low-cristobalite SiO$_{2}$(101) carrying 4.9 single (Q³) SiOH groups per 100 Å², reaction O-Si(SiCl3)(OH)2* + H2O → O-Si(OH)3* + SiHCl3 (co-reactant's ligand exchange; following O-H* + Si2Cl6 → O-Si(SiCl3)Cl2* + HCl and then O-Si(SiCl3)Cl2* + H2O → O-Si(SiCl3)Cl(OH)* + HCl and then O-Si(SiCl3)Cl(OH)* + H2O → O-Si(SiCl3)(OH)2* + HCl; the grafted Si is bonded to one O of the surface; SiCl3 = trichlorosilyl), 1.63 nm² cell
functional: transition-state theory on RPBE//r²SCAN+rVV10
remark: r2SCAN+rVV10 missed its lab check on barriers; a higher saddle may lie on the way
log10 of the pseudo-first-order rate constant (s⁻¹) for reaction of a free site with the gas at 1 Torr and 100 °C: -15.0
log10 of the pseudo-first-order rate constant (s⁻¹) for reaction of a free site with the gas at 1 Torr and 200 °C: -11.6
log10 of the pseudo-first-order rate constant (s⁻¹) for reaction of a free site with the gas at 1 Torr and 300 °C: -9.4
log10 of the pseudo-first-order rate constant (s⁻¹) for reaction of a free site with the gas at 1 Torr and 400 °C: -7.8
lg(k/s⁻¹) for passage over the barrier from the adsorbed state at 100 °C: -9.7
lg(k/s⁻¹) for passage over the barrier from the adsorbed state at 200 °C: -5.2